Calculated properties

Task: estimate the optB88-vdW result for La2FeAlO6 (space group C2/m) (biaxial ε∥ = +1%, (001) plane).
Answer: theoretical band gap Eg 0.50 eV

Q: What does GW (G₀W₀@HSE06) give for Cl (space group Cmce) (at 3 GPa)?
A: The theoretical band gap Eg is 6.02 eV.

Task: estimate the DFT (r2SCAN) result for VAlF5 (space group Immm) (remark: doubtful).
Answer: theoretical band gap Eg 2.28 eV

Q: What does DD-r2SCANH give for Pb3S2Se (space group P6_3/mmc)?
A: The theoretical band gap Eg is 2.02 eV.

Q: What does AM05 give for HfZr4N5 (space group I4/mmm) (+2.4% biaxial strain in the (001) plane)?
A: The theoretical band gap Eg is 0.00 eV.

Task: estimate the hybrid DFT (HSE06) result for Cd4S2SeTe (space group P-4m2).
Answer: theoretical band gap Eg 1.38 eV

Task: estimate the evGW0@r2SCAN result for Ge2H8N2 (space group P2_1/c) (under 2 GPa).
Answer: theoretical band gap Eg 5.09 eV

Q: What does EV93 give for PtCo2CuRuAl5 (space group Cm) (uniaxial ε_[010] = +3%, ε⊥ = 0)?
A: The theoretical band gap Eg is 0.00 eV.

Task: estimate the DFT (r2SCAN) result for La3TaSe7 (space group Cmcm).
Answer: theoretical band gap Eg 0.95 eV

Task: estimate the DFT (LDA) result for InHfTi2N4 (space group P2/m) (+4.5% shear strain between [001] and [010]).
Answer: theoretical band gap Eg 0.00 eV

Task: estimate the GW (G₀W₀@HSE06) result for InGa4PSb4 (space group I-4) (in the InAl4PSb4 lattice).
Answer: theoretical band gap Eg 1.05 eV

Q: What does HISS give for PdAg (space group P2_1/m)?
A: The theoretical band gap Eg is 0.00 eV.

Q: What does HSEsol give for Zr6CuAuAl4 (space group I4/mmm)?
A: The theoretical band gap Eg is 0.00 eV.

Task: estimate the DFT (r2SCAN) result for CaV2In4 (space group I4/mmm) (in the CaTi2In4 lattice).
Answer: theoretical band gap Eg 0.00 eV

Task: estimate the DFT (r2SCAN) result for Sc2AsSb (space group P4/mmm) (P2/m order with 67% unlike pairs).
Answer: theoretical band gap Eg 0.00 eV

Task: estimate the hybrid DFT (HSE06) result for TaNbO5 (space group Cm) (shear strain of +1.5% between the [001] and [010] directions).
Answer: theoretical band gap Eg 4.39 eV

Q: What does hybrid DFT (HSE06) give for La7YO12 (space group Pm) (under 12 GPa)?
A: The theoretical band gap Eg is 3.58 eV.

Q: What does OFR2 give for La2Ru2GaSi (space group P4mm)?
A: The theoretical band gap Eg is 0.00 eV.

Task: estimate the DFT (PBEsol) result for FeCo3Pt (space group P2_1/m) (biaxial ε∥ = -1.5%, (001) plane).
Answer: theoretical band gap Eg 0.00 eV

Task: estimate the hybrid DFT (HSE06) result for Pb2Mg2S3Se (space group R3m).
Answer: theoretical band gap Eg 1.29 eV

Task: estimate the hybrid DFT (HSE06) result for MgCuAgI4 (space group C2).
Answer: theoretical band gap Eg 3.29 eV

Task: estimate the hybrid DFT (HSE06) result for TiSnPtS6 (space group P-31c) (on the lattice of HfSnPtS6).
Answer: theoretical band gap Eg 1.46 eV

Task: estimate the DFT (PBEsol) result for Y2In4O9 (space group Cm) (biaxial ε∥ = -1%, (001) plane).
Answer: theoretical band gap Eg 1.68 eV

Q: What does revTPSS give for NbSnPt2S8 (space group P2/m)?
A: The theoretical band gap Eg is 0.00 eV.

Q: What does DFT (PBEsol) give for MgPd3Cu2 (space group P-3m1) (biaxial ε∥ = +4.5%, (10-10) plane)?
A: The theoretical band gap Eg is 0.00 eV.

Task: estimate the r2SCAN-L result for Ti3Ga (space group I4/mmm) (biaxially strained by +3% in the (001) plane, cell otherwise fixed).
Answer: theoretical band gap Eg 0.00 eV

Q: What does PBEsol+DMFT give for TaCo (space group P21/m)?
A: The theoretical band gap Eg is 0.00 eV.

Task: estimate the DFT (r2SCAN) result for CrZn3 (space group I4/mmm) (spins alternating (100) planes).
Answer: theoretical band gap Eg 0.00 eV

Q: What does DFT (PBEsol) give for Fe6GaGe2 (space group P-62m)?
A: The theoretical band gap Eg is 0.00 eV.

Q: What does WC give for rock-salt TiC (space group Fm-3m)?
A: The theoretical band gap Eg is 0.00 eV.

Task: estimate the hybrid DFT (HSE06) result for Mn2IrRh2PtAl2 (space group I-4).
Answer: theoretical band gap Eg 0.00 eV

Task: estimate the hybrid DFT (HSE06) result for Nb2CoZn (space group P4/mmm).
Answer: theoretical band gap Eg 0.00 eV